1. substitutional Mn on the Ni site at the Σ5(310)[001] symmetric tilt grain boundary of CsCl-type NiAl, 1.29 solute atoms per nm²: DFT-LDA Mn dopant magnetic moment 2.52 μ_B
2. symmetric [1-10] tilt grain boundary on the (112) plane of C11b MoSi<sub>2</sub> containing Mn in place of Mo, 1.22 solute atoms per nm²: r2SCAN meta-GGA (remark: the functionals differ on the solute's moment) Mn dopant magnetic moment 1.41 μ_B
3. RuAl (CsCl structure) Σ3 (112)[1-10] STGB containing Mn substituted for Ru, 1.15 solute atoms per nm²: DFT-LDA Mn dopant magnetic moment 2.84 μ_B
4. Mn impurity at the fcc Cu Σ9 (221)[1-10] symmetric tilt GB, substituting for Cu, 1.3 solute atoms per nm²: DFT (PBEsol) Mn dopant magnetic moment 3.68 μ_B
5. Mn substituting for Si at the Σ11 (113)[1-10] symmetric tilt grain boundary in fluorite CoSi2, 1.07 solute atoms per nm²: DFT-LDA Mn dopant magnetic moment 3.09 μ_B
6. Mn-doped Σ5 (210)[001] symmetric tilt grain boundary in fcc Ir, substituting for Ir, 1.21 solute atoms per nm²: DFT (PBEsol) Mn dopant magnetic moment 3.45 μ_B
7. Mn at the Σ5 (310)[001] symmetric tilt grain boundary in fcc Rh, substituting for Rh, 1.09 solute atoms per nm²: DFT-LDA Mn dopant magnetic moment 3.58 μ_B
8. Mn-doped (10-12)[1-210] symmetric tilt grain boundary in hcp Ru, substituting for Ru, 1.46 solute atoms per nm²: r2SCAN meta-GGA (remark: the functionals differ on the solute's moment) Mn dopant magnetic moment 2.77 μ_B